{"formula": "amorphous InGaZnO4 of low density (4.75 g/cm³)", "case": "In atom (bonded to 4 O; to 5 O without the defect; 2.29 Å from the defect) at an O vacancy (charge 0; the missing O was bonded to 2 In and 1 Ga; nearest metals Ga at 1.4 Å, In at 1.7 Å, In at 2.3 Å, Ga at 3.3 Å and Zn at 3.8 Å)", "xc": "HSE06 on r2SCAN geometries", "remark": "such values missed their lab check, which had only other elements; a learned potential made the glass", "¹¹⁵In quadrupolar coupling constant C_Q [MHz]": -350}